{"compound": "Al₄Ga₂P₃Sb₃", "space_group": "P-4m2", "system": "neutral point defect Va_Al (site 2 of 2), 24-atom cell, chemical potentials of the pure elements", "method": "DFT-LDA", "remark": "doubtful: it includes the strain energy of another functional's geometry", "formation energy [eV]": 3.16}